When tetragonal O6RuSb2 (space group #136) is calculated with r²SCAN, the E_form is -1.31 eV per atom.

We ran HSE06 on rocksaline MgMoN2 and found that its calculated smallest direct gap is 2.66 eV and its calculated Eg^SOC is 1.51 eV.